the (010) SrZn₂Sn₂ surface [P2₁/m, no. 11] (t_film = 6.8 Å) was studied in r2SCAN+SOC, where its E_vac − E_F equals 4.07 eV. Within HSE06, a (001) film of SrNi4P2 (about 9 Å thick (on the ordered crystal's own axes), with Ba for the outermost Sr) (remark: doubtful: this k-mesh is coarse for a metal) is found to have an E_vac − E_F of 3.16 eV.